Task: estimate the LDA result for intermetallic Mg$_6$Pd$_2$AlGa (Pmm2) (+0.5% [010] uniaxial strain).
Answer: near-Fermi-level density of states (DOS, window half-width ≈ 0.2 eV) 0.362 states/eV per atom

Task: estimate the MS-PBEl result for intermetallic LiYCu$_4$ (F-43m).
Answer: near-Fermi-level density of states (DOS, window half-width ≈ 0.2 eV) 0.638 states/eV per atom

Task: estimate the revTPSS result for intermetallic Ta$_3$Cr$_5$ (Cmmm) (+3% [010] uniaxial strain).
Answer: near-Fermi-level density of states (DOS, window half-width ≈ 0.2 eV) 0.697 states/eV per atom

Q: What does r²SCAN give for Nb5W4Co (P4/mmm) (-1.5% biaxial strain in the (100) plane) (remark: not the ground state; doubtful)?
A: The near-Fermi-level density of states (DOS, window half-width ≈ 0.2 eV) is 0.718 states/eV per atom, the energy relative to the unstrained structure is 9.328 meV atom⁻¹ and the average in-plane normal stress (+ tensile, − compressive) is -5.752 GPa.

Q: What does r2SCAN-L give for intermetallic Rh$_2$CoAl$_4$ (P4/mmm)?
A: The near-Fermi-level density of states (DOS, window half-width ≈ 0.2 eV) is 0.471 states/eV per atom.

Q: What does WC give for the rhodium lead arsenide Rh$_2$PbAs (Pmc2$_1$)?
A: The near-Fermi-level density of states (DOS, window half-width ≈ 0.2 eV) is 0.328 states/eV per atom.

Q: What does HSE give for As$_2$Rb$_2$SSc$_2$ (I4/mmm)?
A: The near-Fermi-level density of states (DOS, window half-width ≈ 0.2 eV) is 0.147 states/eV per atom.

Task: estimate the LDA result for intermetallic Au$_2$Cu$_3$NiIn$_2$ (Amm2).
Answer: near-Fermi-level density of states (DOS, window half-width ≈ 0.2 eV) 0.376 states/eV per atom

Task: estimate the GGA-PBEsol result for intermetallic Al$_4$Ru$_2$CoCu (Amm2).
Answer: near-Fermi-level density of states (DOS, window half-width ≈ 0.2 eV) 0.305 states/eV per atom, spin polarization near the Fermi level -1.75 % and maximum local spin moment 0.181 Bohr magnetons

Task: estimate the r2SCAN+SOC result for Ge$_2$W (I4/mmm).
Answer: near-Fermi-level density of states (DOS, window half-width ≈ 0.2 eV) 0.215 states/eV per atom and average band velocity magnitude at E$_F$ 4.557 10⁵ m/s

Q: What does r²SCAN give for the rhodium telluride Rh$_3$Te$_2$ (R32)?
A: The near-Fermi-level density of states (DOS, window half-width ≈ 0.2 eV) is 0.608 states/eV per atom.

Q: What does optB88-vdW give for the hafnium iron silicide HfFeSi (P4/nmm)?
A: The near-Fermi-level density of states (DOS, window half-width ≈ 0.2 eV) is 0.543 states/eV per atom.

Task: estimate the GGA-PBEsol result for intermetallic Sr$_3$Zn (P4/mmm) (+2% (001) biaxial strain).
Answer: near-Fermi-level density of states (DOS, window half-width ≈ 0.2 eV) 0.937 states/eV per atom, average band velocity magnitude at E$_F$ 3.349 10⁵ m/s, energy relative to the unstrained structure 2.122 meV atom⁻¹ and average in-plane normal stress (+ tensile, − compressive) 0.570 GPa

Q: What does r²SCAN give for intermetallic HfAg (P4/nmm)?
A: The near-Fermi-level density of states (DOS, window half-width ≈ 0.2 eV) is 0.525 states/eV per atom, the average band velocity magnitude at E$_F$ is 4.800 10⁵ m/s, the VRH shear modulus G is 56.33 GPa, the polycrystalline Young's modulus (Hill) is 147.5 GPa, the single-crystal elastic constant C11 is 177.9 GPa and the single-crystal elastic constant C12 is 105.7 GPa.

Q: What does rev-vdW-DF2 give for Hf6VSb2 (P-62m) (at 6 GPa)?
A: The near-Fermi-level density of states (DOS, window half-width ≈ 0.2 eV) is 0.730 states/eV per atom.

Task: estimate the GGA-PBEsol result for the cobalt nitride CoN (F-43m) (-1% (110) biaxial strain).
Answer: near-Fermi-level density of states (DOS, window half-width ≈ 0.2 eV) 0.713 states/eV per atom, average band velocity magnitude at E$_F$ 4.985 10⁵ m/s, energy relative to the unstrained structure 1.765 meV atom⁻¹ and average in-plane normal stress (+ tensile, − compressive) -2.641 GPa

Task: estimate the GGA-PBEsol result for Sc3CoIn2 (P4/mmm) (at 15 GPa).
Answer: near-Fermi-level density of states (DOS, window half-width ≈ 0.2 eV) 0.593 states/eV per atom, orbital magnetic moment of the most magnetic element 0.021 Bohr magnetons and spin polarization near the Fermi level 7.35 %

Q: What does LDA give for Hf2PtSi2 (C2/m) (on the lattice of Hf2NiSi2)?
A: The near-Fermi-level density of states (DOS, window half-width ≈ 0.2 eV) is 0.469 states/eV per atom.

Task: estimate the GGA-PBEsol result for Ta2Si (I4/mcm) (+2.4% uniaxial strain along [110]).
Answer: near-Fermi-level density of states (DOS, window half-width ≈ 0.2 eV) 0.554 states/eV per atom, energy relative to the unstrained structure 8.463 meV atom⁻¹ and σ$_{uniaxial}$ (tensile > 0) 7.167 GPa

Q: What does GGA-PBEsol give for intermetallic MgTaCo$_2$ (Fm-3m) (keeping the MgTaIr$_2$ lattice)?
A: The near-Fermi-level density of states (DOS, window half-width ≈ 0.2 eV) is 0.500 states/eV per atom, the average band velocity magnitude at E$_F$ is 3.521 10⁵ m/s, the spin polarization near the Fermi level is 75.46 % and the maximum local spin moment is 0.682 Bohr magnetons.

Task: estimate the rev-vdW-DF2 result for intermetallic W$_6$IrRh (Pm-3).
Answer: near-Fermi-level density of states (DOS, window half-width ≈ 0.2 eV) 1.020 states/eV per atom

Task: estimate the GGA-PBEsol result for the vanadium chromium germanide V$_3$Cr$_3$Ge$_2$ (Pmm2).
Answer: near-Fermi-level density of states (DOS, window half-width ≈ 0.2 eV) 0.474 states/eV per atom

Q: What does LDA give for the strontium indium germanide Sr$_2$In$_6$Ge (P-3m1)?
A: The near-Fermi-level density of states (DOS, window half-width ≈ 0.2 eV) is 0.451 states/eV per atom.

Q: What does PBEsol+SOC give for the molybdenum cobalt silicide MoCo$_5$Si$_4$ (P4/mmm) (keeping the MoRu$_5$Si$_4$ lattice)?
A: The near-Fermi-level density of states (DOS, window half-width ≈ 0.2 eV) is 0.589 states/eV per atom, the maximum local spin moment is 0.798 Bohr magnetons and the largest orbital moment magnitude on any atom is 0.027 Bohr magnetons.

Task: estimate the AM05 result for intermetallic MgNbRh$_2$ (Fm-3m) (keeping the MgNbFe$_2$ lattice).
Answer: near-Fermi-level density of states (DOS, window half-width ≈ 0.2 eV) 0.679 states/eV per atom and average band velocity magnitude at E$_F$ 3.333 10⁵ m/s

Task: estimate the GW (G0W0@PBE) result for intermetallic Zr$_2$AuIn$_3$ (R-3m).
Answer: near-Fermi-level density of states (DOS, window half-width ≈ 0.2 eV) 0.560 states/eV per atom

Task: estimate the GGA-PBEsol result for Mn2FeCoO4 (I-4) (remark: not the ground state).
Answer: near-Fermi-level density of states (DOS, window half-width ≈ 0.2 eV) 0.952 states/eV per atom, spin polarization near the Fermi level -16.89 % and maximum local spin moment 3.634 Bohr magnetons

Q: What does GAM give for the strontium ruthenium oxide Sr$_3$RuO$_6$ (C2/m)?
A: The near-Fermi-level density of states (DOS, window half-width ≈ 0.2 eV) is 0.485 states/eV per atom, the spin polarization near the Fermi level is 99.98 % and the maximum local spin moment is 1.426 Bohr magnetons.

Task: estimate the r²SCAN result for Nb (Im-3m) (-1% uniaxial strain along [001]).
Answer: near-Fermi-level density of states (DOS, window half-width ≈ 0.2 eV) 1.475 states/eV per atom, average band velocity magnitude at E$_F$ 5.755 10⁵ m/s, energy relative to the unstrained structure 0.568 meV atom⁻¹ and σ$_{uniaxial}$ (tensile > 0) -1.418 GPa

Q: What does rMS-RPBEl give for CoIrAl2Cu2 (C2/m) (remark: doubtful: the cells may differ in a second way, such as a distortion that only some of them made, so their differences needn't come from the stated change)?
A: The near-Fermi-level density of states (DOS, window half-width ≈ 0.2 eV) is 0.477 states/eV per atom.

Task: estimate the rVV10 result for Zr2Se3 (R-3).
Answer: near-Fermi-level density of states (DOS, window half-width ≈ 0.2 eV) 0.471 states/eV per atom

Task: estimate the r²SCAN result for intermetallic LuRhIn$_5$ (P4/mmm).
Answer: near-Fermi-level density of states (DOS, window half-width ≈ 0.2 eV) 0.295 states/eV per atom